First-principles data

[HSE] wurtzite GaN (space group P63mc), Sc on Ga's site next to interstitial F, charge 0, spin 1/2, about Cs symmetry (remark: this charge is never the stable one): summed spin population Σρ(F) = 0.07 electrons, summed spin population Σρ(Ga) = -0.01 electrons, summed spin population Σρ(N) = 0.94 electrons, summed spin population Σρ(Sc) = 0.00 electrons